* amorphous In-Zn mixed oxide with a molar In-to-Zn ratio of 2:1, In atom (bonded to 5 O; 3.93 Å from the defect) at interstitial H (charge -1; as a hydroxyl; nearest metals In at 2.4 Å, In at 2.6 Å, Zn at 2.7 Å, Zn at 2.7 Å and In at 2.8 Å): HSE06 on r2SCAN geometries (remark: such values missed their lab check, which had only other elements; a learned potential made the glass; it may ionize in a larger cell; metals trap two of the electrons, and in HSE06 such forms are almost never as stable as charge +1) indium-115 quadrupolar coupling C_Q 197 MHz
* hydroxylated (111) surface of bixbyite-type In₂O₃, bearing 3.4 bridging OH groups per square nanometre, reaction O-SnMe(NMe2)2* + H2O → O-SnMe(NMe2)(OH)* + HNMe2 (co-reactant's ligand exchange; following O-H* + SnMe(NMe2)3 → O-SnMe(NMe2)2* + HNMe2; the grafted Sn is bonded to one O of the surface), slab model with a 1.78 nm² lateral cell: transition-state theory on rev-vdW-DF2//r2SCAN+rVV10 (remark: r2SCAN+rVV10 missed its lab check on barriers; the barrier may be largely the molecule's release from another site) log10 of the rate coefficient in s⁻¹ for crossing the barrier out of the adsorbed state at 300 °C 9.2, log10 of the rate coefficient in s⁻¹ for crossing the barrier out of the adsorbed state at 400 °C 9.7
* β-SiC, B_Si–B_C complex, 3C polytype, charge +1, spin 1/2, about Cs symmetry, nucleus: C with 4 Si at 1.88 to 1.91 Å, 2.96 Å from the atom with the most spin, mean of 2 alike: r2SCAN on HSE06 geometries (remark: probably depends on the cell's size; in a test radical the isotropic part was over 25% off the all-electron value) isotropic HFCC for ¹³C 7.55 MHz, anisotropic ¹³C HFC A_aniso (A∥ = A_iso + 2A_aniso) 3.83 MHz
* amorphous phase of In-Ga-Zn-O with 2:3:1 cation stoichiometry, O atom (bonded to 1 In and 2 Ga; to 3 Ga without the defect; 2.75 Å from the defect) at an O vacancy holding one H (charge +1; as H on metal; the missing O was bonded to 1 In and 2 Ga; nearest metals Ga at 1.8 Å, In at 1.9 Å, Ga at 2.8 Å, Ga at 3.3 Å and Ga at 3.4 Å): r2SCAN (remark: such values missed their lab check; a learned potential made the glass) C_Q (e²qQ/h) of ¹⁷O 5.19 MHz, quadrupole asymmetry parameter η 0.39
* CH3N(CH3)CH2CHCH2 adsorbed on Ni/Si-terminated NiSi(010) (axes b < a < c): r2SCAN+rVV10//rev-vdW-DF2 (remark: the same calculation in rev-vdW-DF2 missed its lab check on binding energies) G_ads (harmonic), 10 Pa, 200 °C -1.80 eV, G_ads (harmonic), 10 Pa, 300 °C -1.47 eV, G_ads (harmonic), 10 Pa, 400 °C -1.15 eV
* amorphous In-Ga mixed oxide with a molar In-to-Ga ratio of 2:1, In atom (bonded to 6 O; 3.80 Å from the defect) at an O vacancy holding one H (charge +1; as H on metal; the missing O was bonded to 2 In and 2 Ga; nearest metals In at 1.9 Å, Ga at 2.0 Å, In at 2.1 Å, Ga at 2.9 Å and Ga at 3.6 Å): LAK on r2SCAN geometries (remark: such values missed their lab check, which had only other elements; a learned potential made the glass; includes a lasting rearrangement of the glass) indium-115 quadrupolar coupling C_Q 213 MHz
* cubic Al in Fm3̄m, random substitution of aluminum by zirconium, mean over directions with stationary atoms, 2.9 defects for every 100 sites of the host lattice: LDA + Kubo-Greenwood on PBEsol geometries ρ0 14.4 micro-ohm cm, specific residual resistivity of the defects ρ0/c 5.0 μΩ cm per % of sites
* OH-terminated m-HfO₂(1̄11) (terminal OH: 2.3 nm⁻², bridging OH: 2.3 nm⁻²), C atom (bonded to H, C and 2 Co) of intact adsorbed dicobalt hexacarbonyl tert-butylacetylene, surface coverage 0.76 nm⁻²: HSE06 ΔSCF on r2SCAN+rVV10 geometries (remark: not checked against measurements; less sure, as electrons probably drifted into a level that the hole pulls down) core-level C 1s binding-energy shift (relative to C bonded to H, C and 2 Co in gaseous CCTBA) -0.20 eV
* gas-phase conversion of W(NH₂)₂Cl₄ to W(NH₂)₃Cl₃ via protonolysis by NH₃ with release of HCl: transition-state theory with Eckart tunneling on ωB97M-V//ωB97X-D3(BJ) (remark: this method missed its lab check on rates) common logarithm of the high-pressure limiting rate coefficient in cm³ molecule⁻¹ s⁻¹ at 100 °C -17.2, common logarithm of the high-pressure limiting rate coefficient in cm³ molecule⁻¹ s⁻¹ at 200 °C -16.5, common logarithm of the high-pressure limiting rate coefficient in cm³ molecule⁻¹ s⁻¹ at 300 °C -16.0, common logarithm of the high-pressure limiting rate coefficient in cm³ molecule⁻¹ s⁻¹ at 400 °C -15.6
* amorphous In-Zn mixed oxide with a molar In-to-Zn ratio of 1:2, O atom (bonded to 2 In and 2 Zn; 2.85 Å from the defect) at interstitial H (charge -1; as H on metal; nearest metals In at 1.9 Å, Zn at 2.0 Å, In at 2.2 Å, In at 3.2 Å and In at 3.2 Å): r2SCAN (remark: such values missed their lab check; a learned potential made the glass; usually not the lowest form at this charge) C_Q (e²qQ/h) of ¹⁷O -2.47 MHz, quadrupole asymmetry parameter η 0.28
* amorphous InGaZnO4 of low density (5.53 g/cm³), O atom (neighbours Ga at 1.81 Å (which has 4 O), In at 2.09 Å (5 O), In at 2.15 Å (5 O), Zn at 2.37 Å (5 O)), defect-free, quenched sample 8, 1 eV broadening, energy scale calibrated to ZnO's measured peak: r2SCAN with a full core hole (remark: such values missed their lab check; a learned potential made the glass) O K-edge onset energy (σ = 0.25 Mb) 532.34 eV, O K-edge XAS intensity-weighted average energy (IWAE, 528–548 eV) 538.74 eV, position of the 1st of 2 absorption peaks at the O K edge 533.7 eV, O K-edge NEXAFS peak energy (2nd peak out of 2) 536.4 eV
* SiH₃Cl on the Si-terminated CoSi₂(111) surface with a precoverage of 3.4 EtCp per nm², slab area 1.49 × 10⁻¹⁴ cm² per cell: optB88-vdW//rev-vdW-DF2 (remark: the same calculation in rev-vdW-DF2 missed its lab check on clean surfaces; the layer has a lower arrangement that the search missed; the clean surface's cell may differ in width) ΔΔE_ads vs. clean surface (positive = weaker binding) -0.09 eV
* reaction Ru(Me-amd)2(CO)2* → Ru(Me-amd)(CO)2* + Me-amd* on Al-terminated RuAl(100) precovered with 2.5 CH3 per nm², 1.61 nm² cell, Me-amd: N,N'-dimethylacetamidinate: optB88-vdW//rev-vdW-DF2 (remark: the same calculation in rev-vdW-DF2 missed its lab check on clean surfaces' barriers; the barrier may be far too high, as the path may not begin at the reactant's lowest pose; any barrier to entering the layer is left out; DFT didn't follow the whole path) ETS − E(gas-phase reactant) -2.20 eV
* amorphous phase of In-Ga-Zn-O with 1:3:6 cation stoichiometry, O atom (bonded to 1 In, 1 Ga and 2 Zn; 3.74 Å from the defect) at interstitial H (charge -1; as a hydroxyl; nearest metals Zn at 2.6 Å, Zn at 2.7 Å, Zn at 2.9 Å, Ga at 3.0 Å and In at 3.2 Å): r2SCAN (remark: such values missed their lab check; a learned potential made the glass; it may ionize in a larger cell; metals trap two of the electrons, and in HSE06 such forms are almost never as stable as charge +1) C_Q (e²qQ/h) of ¹⁷O 2.40 MHz, quadrupole asymmetry parameter η 0.79
* rutile SnO₂, Cr_Sn, spin-polarized, total moment 1 μB at charge state +1 and 2 μB at charge state 0: r2SCAN (remark: the spin is unsure; such values missed their lab check) luminescence band width at 0 K for capture of an electron by the defect with charge +1 0.48 eV
* Mo(110), with half a layer of O in threefold hollows (2×1), C atom (in C12H10Co2O6; bonded to 3 C and Co) of reacted dicobalt hexacarbonyl tert-butylacetylene (rearranged), coverage 0.55 per nm²: PBEsol ΔSCF on r2SCAN+rVV10 geometries (remark: its lab check passed, but had no case like this; other products may be lower) C 1s binding energy (referenced to the Fermi level, calibrated to one measured line) 284.64 eV
* decomposition of SiH₃CH₃* to SiH₂CH₃* + H* over silicon-terminated tetragonal MoSi₂(112) with preadsorbed bromine (6.5 atoms/nm²), slab area 1.24 × 10⁻¹⁴ cm² per cell: harmonic transition-state theory on r2SCAN+rVV10//rev-vdW-DF2 (remark: the same calculation in rev-vdW-DF2 missed its lab check on clean surfaces' barriers; the surface itself rearranges; the layer has a lower arrangement that the search missed; the layer rearranges into a higher form than its reference, and a lower one may exist) log10 kf(200 °C) in s⁻¹ -0.4, log10 kf(300 °C) in s⁻¹ 1.6, log10 kf(400 °C) in s⁻¹ 3.0
* N out-diffusion at the Si/Ti-terminated C54-TiSi₂(131) surface, axes a < b < c, 1.4 N atoms/nm², from the most stable site at most 2.15 Å below the surface to the most stable surface site: rev-vdW-DF2 (remark: not checked against measurements) effective barrier for the overall process, ZPE not included 0.00 eV, zero-point vibrational energy (ZPVE) correction to the barrier height -0.02 eV, pre-exp. factor (300 °C) 6.3e+12 s⁻¹
* hexagonal La₂O₃, C_La, spin-polarized, total moment 1 μB at charge state -4 and 0 μB at charge state -5: HISS (remark: the same atoms are lower as another defect; an unsure charge correction) ΔQ (-4/-5) 4.86 amu^½ Å, maximum atomic displacement between charge states -4 and -5 0.51 angstrom
* Al(Hf) substitutional point defect at the 180° domain wall with (010) wall plane in FE orthorhombic Pca2_1 HfO₂, tetragonal pattern not reversed, polar layers in register, biaxially strained +1% across the polar axis, charge -1, defect at (0, 0, 0) of the non-polar parent's unit cell, 53 Å² of wall per defect: r2SCAN+rVV10 (remark: not checked against measurements; uncorrected for its images' field, which can attract the wall) energy of attraction between the defect and the domain wall (negative if they repel) 0.483 eV, absolute energy difference between the two domains 0.000 eV
* a shorted capacitor of wurtzite Al0.75Y0.25N (0001) between Zr-ended ZrB2(0001) electrodes, 8 cation planes thick, ordered alloy with zigzag chains of the rarer cation, AlB2-type ZrB2 strained to fit the film, abrupt single-domain model: r2SCAN+rVV10 (remark: the same calculation in HSE06 missed its lab check; the electrode is strained by up to 5.6%; carriers spilled into the film in r2SCAN+rVV10, so barriers and fields reflect a pinned band edge, not the interface) φBn at the interface where P points from the electrode into the film -0.73 eV, Schottky barrier for electrons ΦBn (P toward the contact) 1.54 eV, EF − EV at the interface that the polarisation points away from 4.01 eV, φBp at the interface where P points from the film into the electrode 1.73 eV
* ruthenium substituting for tungsten next to one hydrogen adatom in free-standing monolayer 2H-WS₂: r2SCAN+rVV10 (remark: a lower bound, as the guest's own compounds aren't counted; not checked against measurements) neutral defect formation energy under W-rich conditions, with Ru referenced to hcp Ru and H to H₂ gas 3.10 eV, neutral defect formation energy under S-rich conditions, with Ru referenced to hcp Ru and H to H₂ gas 0.55 eV
* diamond-cubic Ge, N_Ge–Ga_Ge complex, at the measured lattice, charge -1, spin 1/2, about C3v symmetry, nucleus: Ge with 4 Ge at 2.45 to 2.48 Å, 4.21 Å from the atom with the most spin, mean of 6 alike: PBEsol on HSE06 geometries (remark: the cell is far too small for this state; sensitive to the k-mesh) Voronoi spin population of the atom 0.014 electrons
* gas-phase ligand-exchange TS for GeCl₄ + Ga(CH₃)₃ → GeCl₃CH₃ + Ga(CH₃)₂Cl, singlet-state reaction: ωB97X-D3(BJ) length of the forming Ga–Cl bond 2.45 angstrom, Mayer bond order (MBO) of the Ga–Cl bond being formed 0.38